r2SCAN+rVV10 gives the band of the twist of CH2 bonded to C and N (3 modes per cell) at the reacting site after the step N-H* + Hf(NEtMe)4 → N-Hf(NEtMe)3* + HNEtMe on α-cristobalite SiO2(101) with 4.9 NH2 per nm² (1.6 nm² cell) (remark: one of several forms of this termination; the product may have lower forms) a fraction of the band's vibrational character from the assigned motion of 64 %.